Formula, Symmetry, System, Functional, Remark, Result
MoC, "P6̄m2, hexagonal", "Ir impurity, rich limits from the elemental reference phases or the onset of spontaneous vacancy formation, neglecting secondary compound phases", RPBE on r2SCAN geometries, the same calculation in r2SCAN missed its lab check; may not be converged with the cell's size; this route is in doubt, "Mo-rich equilibrium activation enthalpy of diffusion via V_C, with its most stable site as the zero of energy 8.01 eV; equilibrium activation energy Q for diffusion via C vacancies in the C-rich limit, measured from its lowest-energy site 9.11 eV"
hydroxylated monoclinic HfO₂(1̄11) with 2.3 terminal and 2.3 bridging OH/nm², -, "reaction O-H* + WCl5 → O-WCl4* + HCl (first ligand exchange), in-plane supercell area 1.31 nm²", r2SCAN+rVV10, this method missed its lab check on barriers; a higher saddle may lie on the way; other bonds change too, "surface reaction barrier from the adsorbed reactant, E_act 1.52 eV"
Al(CH₃O)₂(CH₃) + CH₃OH → Al(CH₃O)₃ + CH₄ (gas-phase protonolysis), -, -, ωB97X-D3(BJ), -, ΔS_rxn at 298 K and 1 bar -36.6 J/(mol K); change in zero-point energy on reaction 0.2 kJ mol⁻¹
gas-phase dissociative ionization e⁻ + Co(NH2)(cod) → Co(NH2) + cod⁺ + 2 e⁻, -, "cod: 1,5-cyclooctadiene", r2SCAN-D4//ωB97X-D3(BJ), not checked against measurements, thermochemical onset at 0 K 10.70 eV
clean In₀.₅Ga₀.₅As(110) surface, -, "etch step *AsH + HCl(g) → Cl (on 1 In) + *AsH-H (HCl splitting its H-Cl bond; once the site has reacted with 1 HCl), A_cell = 1.46 nm²", r2SCAN+rVV10, the alloy is an ordered stand-in; charges from the smooth valence density, combined Bader charge at the saddle point of the atoms originally in the gas phase -0.33 e; total QTAIM charge of the gas-derived atoms with the reaction products adsorbed -0.85 e
cyclo[CH(SiCl₂)CHCHCHCH]* → cyclo[CH(SiCl)CHCHCHCH]* + Cl* on the Mo/Si-terminated tetragonal MoSi₂(110) surface, -, -, RPBE//rev-vdW-DF2, not checked against measurements, ΔE_rxn (species adsorbed separately) -0.09 eV
Mo₃Si, "Pm3̄n, cubic", "one Cl atom captured by the Mo monovacancy, Cl coordinated by 6 Mo and 3 Si, vacancy formation energy included, Cl referenced to Cl₂ gas and removed Mo to elemental Mo", PBEsol on rescaled r2SCAN geometries, not checked against measurements, solution energy without ZPE correction 3.61 eV; solution energy E_sol with r²SCAN ZPE 3.64 eV
GaN, -, "pair made of fluorine at an interstitial site and germanium replacing gallium, charge +1, spin 1/2, about C1 symmetry, nucleus: Ga with 4 N at 1.94 to 1.96 Å, 1.95 Å from the atom with the most spin", PBEsol on HSE06 geometries, this charge is never the stable one, e²qQ/h for ⁶⁹Ga 15.7 MHz; local spin population from Voronoi analysis -0.004 electrons